According to DFT (r2SCAN), Sr8Fe3N8 (C2/m, No. 12) has a strontium 4d density of states at the Fermi energy per eV per strontium atom of 0.16, an iron 3d density of states at the Fermi energy per eV per iron atom of 0.36 and a nitrogen 2p density of states at the Fermi energy per eV per nitrogen atom of 0.12.

According to DFT (r2SCAN), HfCo2Sn2 (Pmmn) has a hafnium 5d density of states at the Fermi energy per eV per hafnium atom of 0.27, a cobalt 3d density of states at the Fermi energy per eV per cobalt atom of 0.32, a tin 5s density of states at the Fermi energy per eV per tin atom of 0.018 and a tin 5p density of states at the Fermi energy per eV per tin atom of 0.16.